Computed values

Formula  Space group  Case  Functional  Remark  Engineering tensile strain at the peak stress [%]
NiAl3  Pnma  cementite-type structure, axes c < a < b, in tension along [001], other stresses relaxed  GGA-PBEsol  not checked against measurements  15
GaSb  F-43m  in tension along [100], other stresses relaxed  RPBE  not checked against measurements  27.5
TaSi2  P6_222  C40 structure, in tension along [0001], other stresses relaxed  r2SCAN meta-GGA  not checked against measurements; in r2SCAN an instability sets in before the peak  20
PtAl2  Fm-3m  fluorite-type structure, in tension along [210], other stresses relaxed  RPBE  not checked against measurements; in r2SCAN an instability sets in before the peak  32.5